DFT (r2SCAN) run on rhombohedral BaMgAu4Zn2 (R-3m) finished: ⟨ε_2^inter⟩ (800–2500 nm) = 46
DFT (r2SCAN) run on orthorhombic Y5Pd2Al4 (Pbam) finished: absorptive part of the interband relative permittivity at 0.5 eV = 69, absorptive part of the interband relative permittivity at 0.75 eV = 39, absorptive part of the interband relative permittivity at 1 eV = 32, absorptive part of the interband relative permittivity at 1.25 eV = 28, absorptive part of the interband relative permittivity at 1.5 eV = 25, absorptive part of the interband relative permittivity at 2 eV = 19